At the PBEsol ΔSCF on r2SCAN+rVV10 geometries level, a C atom (bonded to 3 H and N; C-N 1.46 Å) of intact adsorbed Hf(NMe2)4 on amorphous Si3N4 with 4.3 NH2 and 4.3 NH per nm² (coverage 0.86 per nm²) (remark: not checked against measurements; one small patch, and a learned potential made the glass; the surface is metastable, as it has a lower form; a bond of the surface opens) shows a ΔE_B(C 1s) vs. C bonded to 3 H and 1 N in Hf(NMe2)4(g) of -1.77 eV.
According to rev-vdW-DF2, the band of the antisymmetric C-H stretch of CH3 bonded to N (the higher in wavenumber of 2 such; 3 modes per cell) at the reacting site after the step N-H* + Hf(NMe2)4 → N-Hf(NMe2)3* + HNMe2 on (NH2 + H)/AlN(10-10) at full coverage (one NH2 atop each surface Al, one H atop each surface N) (cell area 0.9 nm²) (remark: the product may have lower forms) has an ω_harm (intensity-weighted mean) of 2957 cm-1.